Calculated properties

[r2SCAN] tetragonal Cu2SrSiSe4 (space group I-42m), lattice parameters set to CaCu2SiSe4 values: computed min. direct gap = 1.742 eV